BaScOsO6 (barium scandium osmium oxide) (#149), Os-189 Mossbauer data by r2SCAN -> quadrupole coupling (Os) -22.33 mm/s, field gradient Vzz (Os) -31.4 ×10²¹ V/m², field gradient's asymmetry (Os) 0.00
CuOsF6 (copper osmium fluoride) (#2), Os-189 Mossbauer data by r2SCAN -> quadrupole coupling (Os) 11.57 mm/s, field gradient Vzz (Os) 16.2 ×10²¹ V/m², field gradient's asymmetry (Os) 0.11
C8H12Cl3N5Os (#15), Os-189 Mossbauer data by r2SCAN+rVV10 -> quadrupole coupling (Os) 27.36 mm/s, field gradient Vzz (Os) 38.4 ×10²¹ V/m², field gradient's asymmetry (Os) 0.77
Na2ZrOsO6 (sodium zirconium osmium oxide) (#225), Os-189 Mossbauer data by r2SCAN -> quadrupole coupling (Os) -0.72 mm/s
RaMnOsO6 (radium manganese osmium oxide) (#5), Os-189 Mossbauer data by r2SCAN -> quadrupole coupling (Os) -12.91 mm/s, field gradient Vzz (Os) -18.1 ×10²¹ V/m², field gradient's asymmetry (Os) 0.14
PbOsBr6 (lead osmium bromide) (#15), Os-189 Mossbauer data by r2SCAN+rVV10 -> quadrupole coupling (Os) 18.06 mm/s, field gradient Vzz (Os) 25.4 ×10²¹ V/m², field gradient's asymmetry (Os) 0.21
HgOsCl6 (mercury osmium chloride) (#15), Os-189 Mossbauer data by r2SCAN+rVV10 -> quadrupole coupling (Os) 12.24 mm/s, field gradient Vzz (Os) 17.2 ×10²¹ V/m², field gradient's asymmetry (Os) 0.33
Li4TiOsO6 (lithium titanium osmium oxide) (#5), Os-189 Mossbauer data by r2SCAN -> quadrupole coupling (Os) 2.34 mm/s, field gradient Vzz (Os) 3.28 ×10²¹ V/m², field gradient's asymmetry (Os) 0.84
Na3OsN2 (sodium osmium nitride) (#14), Os-189 Mossbauer data by r2SCAN -> quadrupole coupling (Os) 10.06 mm/s, field gradient Vzz (Os) 14.1 ×10²¹ V/m², field gradient's asymmetry (Os) 0.84
Cs2OsP2 (cesium osmium phosphide) (#72), Os-189 Mossbauer data by r2SCAN+rVV10 -> quadrupole coupling (Os) -4.49 mm/s, field gradient Vzz (Os) -6.30 ×10²¹ V/m², field gradient's asymmetry (Os) 0.70
NaOsO4 (sodium osmium oxide) (#88), Os-189 Mossbauer data by r2SCAN -> quadrupole coupling (Os) -6.89 mm/s, field gradient Vzz (Os) -9.67 ×10²¹ V/m², field gradient's asymmetry (Os) 0.00
Rb3OsH7 (rubidium osmium hydride) (#136), Os-189 Mossbauer data by r2SCAN -> quadrupole coupling (Os) -9.83 mm/s, field gradient Vzz (Os) -13.8 ×10²¹ V/m², field gradient's asymmetry (Os) 0.48
Sc2OsTl intermetallic (#123), Os-189 Mossbauer data by r2SCAN -> quadrupole coupling (Os) 14.79 mm/s, field gradient Vzz (Os) 20.8 ×10²¹ V/m², field gradient's asymmetry (Os) 0.00
Sm3OsO7 (samarium osmium oxide) (#63), Os-189 Mossbauer data by r2SCAN -> quadrupole coupling (Os) 10.14 mm/s, field gradient Vzz (Os) 14.2 ×10²¹ V/m², field gradient's asymmetry (Os) 0.49
Sr2BiOsO6 (C2/m), 189Os Mössbauer spectrum by r2SCAN -> quadrupole coupling (Os) -1.63 mm/s, field gradient Vzz (Os) -2.28 ×10²¹ V/m², field gradient's asymmetry (Os) 0.20
OsGa3 intermetallic (#136), Os-189 Mossbauer data by r2SCAN -> quadrupole coupling (Os) -3.49 mm/s, field gradient Vzz (Os) -4.91 ×10²¹ V/m², field gradient's asymmetry (Os) 0.10